Simulation summary

revPBE gives NbV [Pm-3m] (remark: without LO-TO splitting) a top optical phonon of 231 cm-1.

DFT-PBEsol gives Ta2NbC3 [I4/mmm] (remark: without LO-TO splitting) a top optical phonon of 644 cm-1.